4H-SiC, aluminum-chlorine pair (Al_Si–Cl_C), 4H polytype, charge 0, on the Si site with 4 C at 1.89 to 1.90 Å and the C site with 4 Si at 1.88 to 1.90 Å, atom: Cl with 3 Si at 2.23 to 2.60 Å and 1 Al at 2.28 Å, part of the defect by PBEsol ΔSCF on r2SCAN geometries (remark: such values missed their lab check, which had only other elements) -> core-level Cl 2p binding-energy shift (relative to Cl on C's site at charge +3) -1.59 eV